DFT results

## breaking of the Si-O bond of SiF2-O by H3PO4 under aqueous conditions in strained SiO2 modeled as the cyclic cluster SiF2O(SiH2O)2, 3 further explicit waters, etchant at 1 mol/L, associative path
ωB97M-V/C-PCM//B3LYP-D4 results
remark: this method missed its lab check
relative Gibbs energy of intermediate 1 (adduct, 25 °C, separated reactants = 0): 33.3 kJ mol⁻¹

## a-InGaZnO4 (6.9 OH/nm²), band of the O-H stretch of hydrogen-bonded OH bonded to Ga and In (one mode per cell) at the reacting site before the step O-H* + HfCl4 → O-HfCl3* + HCl, 1.2 nm² cell
DFT-PBEsol results
remark: such values missed their lab check in r2SCAN+rVV10; one small patch, and a learned potential made the glass
harmonic vibrational frequency: 3112 cm^-1

## V_In defect in the interface region of Al2O3 on In0.5Ga0.5As(110), 7.0 Å into the In0.5Ga0.5As from interface 2, the lower (110) face of In0.5Ga0.5As against Al2O3, at a site bonded to 4 As
hybrid DFT (HSE06) results
remark: one site in one model; the defect moves or rebonds away from this site; this method missed its lab check
spacing of the (q/q−1) and (q+1/q) charge transition levels, U_eff = ε(q/q−1) − ε(q+1/q), at q = +2: -0.61 eV
spacing of the (q/q−1) and (q+1/q) charge transition levels, U_eff = ε(q/q−1) − ε(q+1/q), at q = +1: 0.98 eV
spacing of the (q/q−1) and (q+1/q) charge transition levels, U_eff = ε(q/q−1) − ε(q+1/q), at q = 0: -0.45 eV

## wurtzite ZnO doped with 25% Cd on the cation sites, (0001) film at -2% biaxial strain, one quasi-random Zn36Cd12O48 cell, uniform polarization reversal through the layered hexagonal structure
DFT (r2SCAN) results
remark: not checked against measurements
transition-state energy for polarization switching, relative to the initial polar state: 298.3 meV per formula unit
energy of the polarization-reversed state with respect to the starting state, for a fixed dopant arrangement: 0.9 meV per formula unit
switched charge density along c divided by two (Ps): 87.6 μC/cm²

## amorphous In-Ga-Zn oxide (In:Ga:Zn = 5:1:6), O atom (neighbours Zn at 1.96 Å (which has 4 O), Zn at 2.02 Å (4 O), Zn at 2.08 Å (3 O), In at 2.26 Å (6 O); 2.35 Å from the defect) at an O vacancy (charge 0; the missing O was bonded to 4 Zn; nearest metals Zn at 1.6 Å, Zn at 1.6 Å, Zn at 1.7 Å, Zn at 2.1 Å and Ga at 3.5 Å)
LAK ΔSCF on r2SCAN geometries results
remark: not checked against measurements; a learned potential made the glass
O 1s XPS binding energy shift vs. the mean over O atoms in the defect-free film: 0.03 eV

## a-InGaO (In:Ga = 1:2), O atom (bonded to 1 In and 3 Ga; to 3 Ga without the defect; 3.89 Å from the defect) at an O vacancy holding one H (charge -1; as H on metal; the missing O was bonded to 1 In and 3 Ga; nearest metals Ga at 1.7 Å, Ga at 1.9 Å, Ga at 2.2 Å, In at 2.5 Å and Ga at 3.4 Å)
DFT (r2SCAN) results
remark: such values missed their lab check; a learned potential made the glass; it may ionize in a larger cell; metals trap two of the electrons, and in HSE06 such forms are almost never as stable as charge +1
oxygen-17 quadrupolar coupling C_Q: 3.22 MHz
asymmetry parameter η of the electric field gradient tensor: 0.69

## one Ti interstitial in carbon-doped oxide (SiCOH) with one in four bridges being CH2, charge 0, mean over cells
DFT (r2SCAN) results
remark: the glass is a bond-switching model
Bader charge of Ti at the start of migration: 1.42 e
net spin moment at the start of migration: 2 Bohr magnetons
closest-atom distance from Ti at the starting site for migration: 1.82 Å
strain energy of the glass in the initial state of migration: 5.82 eV

## GaAs in F-43m, Cu_i at the Ga core of the vacancy-type Frank partial, Burgers vector 1/3⟨111⟩, line along ⟨110⟩, fault plane (111), lowest core structure found, one defect per 16.0 Å of line
DFT (r2SCAN) results
Cu nearest-neighbour distance at the dislocation core (q = +1): 2.37 Å
Löwdin atomic charge of Cu at the dislocation core (defect charge state +1): 0.83 e
distance from the dislocation core center to the most stable site, q = +1: 1.3 Å
excess Voronoi volume, in the undecorated dislocation core, of the lowest-energy site for defect charge +1: 3.0 %